Formula & Symmetry & Method & Result \\
\hline
La$_3$Mg$_7$Ge$_4$ & C2/m & r2SCAN & 5d orbital population per La atom (occupied states) 2.6; centre of gravity of the occupied La 5d states with respect to the Fermi energy -2.06 eV; 4f orbital population per La atom (occupied states) 0.1; centre of gravity of the occupied La 4f states with respect to the Fermi energy -1.61 eV; 4s orbital population per Ge atom (occupied states) 1.6; centre of gravity of the occupied Ge 4s states with respect to the Fermi energy -8.79 eV \\
Ca$_2$RhPt$_2$ & Immm & r2SCAN & shortest Pt–Pt distance 2.60 Å; nearest-neighbour Rh–Pt distance 2.62 Å; nearest-neighbour Ca–Pt distance 2.95 Å \\